Q: What does transition-state theory on r²SCAN+rVV10 give for H2O adsorbed on a full inhibitor layer of butanoic acid (bound by nPrCOOH + NH2* → C4H7O2* + NH3; 4.3 per nm²) on non-crystalline Si3N4 with 4.3 surface NH2 and 4.3 surface NH per square nanometer (1.16 nm² supercell) (remark: this method missed its lab check on layers' densities and losses; one patch of a glass that a learned potential made; the slab has a lower form)?
A: The molecular desorption activation energy from the local Arrhenius slope at 250 °C is 0.59 eV, the log10(ν_des / s⁻¹) for desorption of the intact molecule at 250 °C is 15.9, the log10 k_des (k_des in s⁻¹) for desorption of the intact molecule at 150 °C is 8.9, the log10 k_des (k_des in s⁻¹) for desorption of the intact molecule at 250 °C is 10.3, the log10 k_des (k_des in s⁻¹) for desorption of the intact molecule at 350 °C is 11.2 and the log10 k_des (k_des in s⁻¹) for desorption of the intact molecule at 450 °C is 11.8.

Q: What does transition-state theory on r²SCAN+rVV10 give for the reaction Hf(NMe2)4 → C8H23HfN4* + H* (by C-H scission; Hf(NMe2)4 = tetrakis(dimethylamido)hafnium) at a full inhibitor layer of aniline (bound by aniline → C6H6N* + ½ H2; 3.9 per nm²) on bare Cu(100) (1.01 nm² cell, gas at 10 Pa) (remark: not checked against measurements; with estimated vibrations)?
A: The Arrhenius activation energy of the surface reaction starting from the adsorbed state at 250 °C is 1.83 eV, the log10 of the first-order pre-exponential factor for reaction of the adsorbed species in s⁻¹ at 250 °C is 9.9, the log10 of the rate constant from the adsorbed state in s⁻¹ at 250 °C is -7.7, the log10 of the back-reaction rate constant in s⁻¹ at 250 °C is 4.8 and the log10 of the reaction probability at 250 °C is -20.2.

Q: What does transition-state theory on r²SCAN+rVV10 give for the reaction Ru(tmm)(CO)3 → Ru(tmm)(CO)2* + CO* (Ru(tmm)(CO)3 = tricarbonyl(trimethylenemethane)ruthenium) at a full inhibitor layer of (dimethylamino)trimethylsilane (bound by SiMe3(NMe2) → SiC3H9* + C2H6N*; 1.1 per nm²), less one molecule per cell, on Mo(110), with half a layer of O in threefold hollows (2×1) (1.82 nm² cell, gas at 10 Pa) (remark: not checked against measurements; the product can fall back, so it assumes a further step that takes 1 s; with estimated vibrations)?
A: The lg(r_net / s⁻¹) per site, competing pathways excluded, T = 150 °C is -1.3, the lg(r_net / s⁻¹) per site, competing pathways excluded, T = 250 °C is -4.0 and the lg(r_net / s⁻¹) per site, competing pathways excluded, T = 350 °C is -5.8.

Q: What does transition-state theory on HSE06-D3(BJ)//r²SCAN+rVV10 give for the reaction O-H* + AlH3(NMe3) → O-AlH2(NMe3)* + H2 (AlH3(NMe3) = trihydrido(trimethylamine)aluminium) on non-crystalline SiO2 with 4.1 surface OH groups per square nanometer (lateral cell area 1.45 nm², under 10 Pa of gas) (remark: not checked against measurements; one patch of a glass that a learned potential made; the slab has a lower form)?
A: The base-10 logarithm of the product desorption rate constant in s⁻¹ at 250 °C is 12.6.

Q: What does optB88-vdW//r²SCAN+rVV10 give for the reaction Hf(NMe2)4 → Hf(NMe2)3* + NMe2* (Hf(NMe2)4 = tetrakis(dimethylamido)hafnium) at a full inhibitor layer of aniline (bound by aniline → aniline*; 0.9 per nm²) on amorphous Al2O3 with a surface F density of 7.2 nm⁻² (1.11 nm² supercell) (remark: not checked against measurements; in the adsorbed product the ligand only bridges to the surface; one patch of a glass that a learned potential made; the slab has a lower form)?
A: The reaction energy before product desorption, relative to the separated reactants is -2.01 eV.

Q: What does transition-state theory on r²SCAN+rVV10 give for the reaction C2F3O* → CF3* + CO* at a full inhibitor layer of CF3COOH (bound by CF3COOH → C2OF3* + O* + ½ H2; 3.4 per nm²) on W(110) (clean surface) (1.48 nm² supercell) (remark: this method missed its lab check on layers' densities and losses; faster ways of decomposing weren't searched; the product can fall back, so it assumes a further step that takes 1 s; the products may lie far above their lowest places; with estimated vibrations)?
A: The lg(r_net / s⁻¹) per site, competing pathways excluded, T = 150 °C is -12.6, the lg(r_net / s⁻¹) per site, competing pathways excluded, T = 250 °C is -10.2 and the lg(r_net / s⁻¹) per site, competing pathways excluded, T = 350 °C is -8.6.

Q: What does transition-state theory on ωB97M-V//r²SCAN+rVV10 give for the reaction [C8H17O3P]H* + HfCp(NMe2)3 → [C8H17O3P]Hf(C5H5)(NMe2)2* + HNMe2 (HfCp(NMe2)3 = (cyclopentadienyl)tris(dimethylamido)hafnium) at a full inhibitor layer of octylphosphonic acid (bound by OctPO3H2 + OH* → PC8H17O3* + H* + H2O; 5.0 per nm²) on non-crystalline HfO2 with 6.7 surface OH groups per square nanometer (lateral cell area 1.19 nm², under 10 Pa of gas) (remark: not checked against measurements; from a constrained structure, not a true saddle; one patch of a glass that a learned potential made; the reference layer relaxed to a lower form; with estimated vibrations)?
A: The Arrhenius activation energy of the surface reaction starting from the adsorbed state at 250 °C is 7.02 eV, the log10 of the rate constant from the adsorbed state in s⁻¹ at 250 °C is -59.5 and the log10 of the reaction probability at 250 °C is -72.7.

Task: estimate the transition-state theory on rev-vdW-DF2//r²SCAN+rVV10 result for the reaction [C4H7O2]* + MoO2Cl2 → Cl* + [C4H7O2]MoO2Cl* at a full inhibitor layer of butanoic acid (bound by nPrCOOH → C4H7O2* + ½ H2; 5.6 per nm²), less one molecule per cell, on pristine (100) surface of TiN (lateral cell area 1.78 nm², under 10 Pa of gas) (remark: not checked against measurements; from a constrained structure, not a true saddle; in the adsorbed product the ligand only bridges to the surface; no saddle was found; the adsorbed precursor is ionized, so this holds only at about one per cell; the product can fall back, so it assumes a further step that takes 1 s; with estimated vibrations).
Answer: lg(r_net / s⁻¹) per site, competing pathways excluded, T = 250 °C -1.2, lg(r_net / s⁻¹) per site, competing pathways excluded, T = 400 °C -4.3 and lg(r_net / s⁻¹) per site, competing pathways excluded, T = 550 °C -6.3

Q: What does transition-state theory on rev-vdW-DF2//r²SCAN+rVV10 give for the reaction Ge-H* + MoF6 → Ge-MoF5* + HF on germanium (100) surface, 2×1 dimer reconstruction, with one hydrogen atom on each dimer atom (lateral cell area 1.28 nm², under 10 Pa of gas) (remark: this method missed its lab check on sticking probabilities; an electron probably moves on adsorption; the path was followed in a higher electronic state; with estimated vibrations)?
A: The log10 of the rate constant from the adsorbed state in s⁻¹ at 250 °C is -3.2.

Q: What does optB88-vdW//r²SCAN+rVV10 give for the reaction MoF6 → MoF5* + F* on Ir(111) (clean surface) (1.02 nm² supercell) (remark: not checked against measurements; the product is barely a minimum)?
A: The reaction energy before product desorption, relative to the separated reactants is -0.27 eV.

Task: estimate the r²SCAN+rVV10 result for the reaction Ru(PhEt)(Et-chd) → Ru(PhEt)* + Et-chd* (with further changes of bonds; Ru(PhEt)(Et-chd) = (1-ethyl-1,4-cyclohexadiene)(ethylbenzene)ruthenium) on bare C54-TiSi2(001) (1.57 nm² cell) (remark: not checked against measurements; other bonds change too; the slab has a lower form).
Answer: reaction energy before product desorption, relative to the separated reactants -3.45 eV

Q: What does r²SCAN+rVV10 give for (cyclopentadienyl)tris(dimethylamido)hafnium adsorbed on a full inhibitor layer of benzenethiol (bound by PhSH → C6H5S* + ½ H2; 1.9 per nm²), less one molecule per cell, on Ru(0001) (clean surface) (1.57 nm² supercell) (remark: the inhibitors move aside, over an unknown barrier)?
A: The closest N···Ru contact, N of the molecule to Ru of the surface is 2.21 Å, the closest Hf···Ru contact, Hf of the molecule to Ru of the surface is 2.91 Å, the precursor Hf height above the top non-hydrogen atom of the undisturbed layer is 0.5 Å and the net Bader charge of the adsorbed molecule is 0.02 e.

Task: estimate the rev-vdW-DF2//r²SCAN+rVV10 result for the reaction C5H14NSi* → CH3* + C4H11NSi* at a full inhibitor layer of (dimethylamino)trimethylsilane (bound by SiMe3(NMe2) → SiC5H14N* + H*; 2.7 per nm²) on CoSi2(111) terminating in a Si-Co-Si sandwich layer, without adsorbates (1.10 nm² supercell) (remark: r2SCAN+rVV10 missed its lab check on layers' densities and losses).
Answer: energy barrier 2.47 eV

Q: What does r²SCAN+rVV10 give for the reaction C3H9OSi* + H* → C3H10OSi at a full inhibitor layer of (dimethylamino)trimethylsilane (bound by SiMe3(NMe2) + H* → SiC3H9* + C2H7N; 2.8 per nm²) on wurtzite-phase ZnO(0001) hydroxylated to a coverage of 5.6 bridge-bonded OH per nm² (1.44 nm² supercell) (remark: the polar slab has an unscreened field; the saddle may be that of another motion)?
A: The d_TS(H–O) of the bond formed in the reaction is 0.97 Å, the O–H separation at the saddle point for the bond that breaks is 3.24 Å, the O-Zn interatomic distance at the TS geometry (shorter of two bonds broken in the reaction) is 2.17 Å, the longer of the two scissile O–Zn bond lengths in the TS geometry is 4.07 Å, the lower bound on the imaginary frequency of the transition state is 142 cm-1 and the ZPVE contribution to the activation energy is -0.01 eV.

Q: What does HSE06-D3(BJ)//r²SCAN+rVV10 give for H2 adsorbed on Si(100)-(2×1), with one H on each dimer atom, carrying the product of MoOCl4 → MoOCl3* + Cl* (opening one of the surface's Si-Si bonds) (1.18 nm² supercell) (remark: not checked against measurements; the precursor's own reaction is doubtful)?
A: The adsorption energy for molecular (undissociated) adsorption, negative if favourable is -0.08 eV.

Task: estimate the r²SCAN+rVV10 result for acetic acid adsorbed on bare cubic TaN(100), distorted (1.54 nm² cell) (remark: a structure isn't fully relaxed; the ideal slab's distortion is peculiar to this cell).
Answer: μ_cell(after adsorption) − μ_cell(before adsorption), positive for the positive end outward 0.04 e Å, change in work function upon adsorption -0.02 eV and ΔZPE for adsorption -0.02 eV

Task: estimate the r²SCAN+rVV10 result for the reaction O-H* + HfCl4 → O-HfCl3* + HCl at a full inhibitor layer of 3-hexyne (bound by hexyne + H* → C6H11*; 2.8 per nm²) on Cu2O(100) with 5.6 bridging OH per nm² (a model of copper's native oxide) (1.43 nm² cell) (remark: not checked against measurements; a higher saddle may lie on the way; an unconfirmed saddle).
Answer: TS energy relative to separated reactants -0.66 eV, activation energy E_a referenced to the adsorbed state 0.84 eV and change in transition-state energy on inhibition, inhibited minus uninhibited, most favourable site on each surface 0.26 eV